Computed values

InNi2Sb in P-6m2
functional: r2SCAN+rVV10
volume: 16.9 Å³ per atom

Al3Ir2Mn in P4/mmm
functional: r2SCAN
remark: doubtful; without LO-TO splitting
top optical phonon: 425 cm⁻¹

Ag2RhTi in I4/mmm, P = 4.5 GPa
functional: HSE06
density of states within about 0.2 eV of the Fermi level: 0.316 states/eV per atom
mean Fermi velocity: 5.050 10⁵ m/s

Zn3Ta in Pm-3m
functional: r2SCAN
density of states within about 0.2 eV of the Fermi level: 0.297 states/eV per atom
mean Fermi velocity: 6.205 10⁵ m/s
Drude plasma energy (mean over directions): 4.820 eV
resistivity times mean free path, ρλ (mean over directions): 15.12 10⁻¹⁶ Ω m²

Zn2Mo in R-3m, with the lattice vectors of MoPd2
functional: HSE06
density of states within about 0.2 eV of the Fermi level: 0.393 states/eV per atom
mean Fermi velocity: 5.373 10⁵ m/s

ordered Ga0.5Al0.5P0.75Sb0.25 in Cm
functional: LDA
hole mass (harmonic mean over directions): 0.217 m_e

Cu2InBTe2Se2 in P1
functional: LDA
energy of formation: -0.11 eV per atom

PbGe5 in P63mc
functional: r2SCAN
density of states within about 0.4 eV of the Fermi level: 0.155 states/eV per atom